First-principles data

## monoclinic CaNp(PO4)2 (space group C2, no. 5)
DFT (r2SCAN) results
electron effective mass m_e* along the a direction: 13 m_0
conduction-band effective mass along b: 29 m_0

## rhombohedral Sc8Si3AsTe4 (space group R-3m, no. 166)
DFT (r2SCAN) results
mean atomic volume: 23.1 A^3/atom

## cubic K2TaSbO6 (space group Fm-3m, no. 225)
DFT (r2SCAN) results
electron band mass: 0.37 m_0

## hexagonal Ta6NiGa2 (space group P-62m, no. 189)
DFT (r2SCAN) results
mean ε2 over 800–2500 nm (interband only, no Drude term): 36

## orthorhombic Mg5Ag2 (space group Ibam, no. 72)
DFT (r2SCAN) results
C_abs/V of a small sphere in water (400–700 nm): 10 μm²/μm³
C_abs/V of a small sphere in water (700–1350 nm): 2.3 μm²/μm³

## KClO4 (space group Pnma)
DFT (r2SCAN) results
conduction-band effective mass along b: 0.59 m_0
electron mass parallel to the c-axis: 0.61 m_0
electron effective mass m_e* along the a direction: 0.65 m_0

## o-TmMnO3
r²SCAN+U results
VBM offset between the two spin channels: 1.75 eV
opposite-spin conduction band edge above the CBM: 1.90 eV

## tetragonal Ba2Zn3GaGe4 (space group P-4m2, no. 115)
DFT (r2SCAN) results
magnitude of e²qQ/h at the Ga site: 16.3 MHz
highest ν_NQR(Ga): 8.14 MHz